orthorhombic La₅N₉Si₃ (110) in No. 64, top layer a half layer of La₄N₄, then La by r²SCAN => outward shift δz of outer La atoms with respect to mid-slab -0.20 Å
rhombohedral As₂GeTe₄ in No. 166, missing As atom (VAs), growth conditions most conducive to defect formation by r²SCAN+rVV10 with HSE06 band edges => defect formation energy at the valence band maximum (q = +1) 0.95 eV, defect formation energy at the valence band maximum (q = 0) 0.25 eV, defect formation energy at the valence band maximum (q = -1) 0.25 eV, defect formation energy at the valence band maximum (q = -2) 0.26 eV, defect formation energy at the valence band maximum (q = -3) 0.27 eV
rhombohedral BaIr in No. 166 by r²SCAN+rVV10 => shortest Ir–Ir bond length 2.52 Å, shortest Ba–Ir bond length 3.30 Å
cubic B₆Co₂₁Ga₂ in No. 225, Co diffusion via vacancies, path: the easiest by r²SCAN on a learned potential's paths => migration barrier 1.59 eV
orthorhombic B₄Rh₈Zn₅ (110) in No. 65, top layer B, then Rh by r²SCAN => workfunction 5.06 eV
orthorhombic barium thiosilicate (101) in No. 62, top layer 2 S, then Ba and S, from the bulk band edges by r²SCAN+rVV10 => electron affinity χ 1.68 eV
monoclinic MgO₄Zn₃ (111̄) in No. 8, top layer MgZnO₂, then Zn₂O₂, from the bulk band edges by r²SCAN => electron affinity χ 3.75 eV
triclinic antimony thiophosphate in No. 2, N incorporated on the S sublattice (NS), Wyck. 2i, x/a = 0.45, y/b = 0.08, z/c = 0.7 by r²SCAN+rVV10 with HSE06 band edges (remark: further charges may be stable) => number of unpaired electrons per defect of charge 0 1, number of unpaired electrons per defect of charge -1 0.00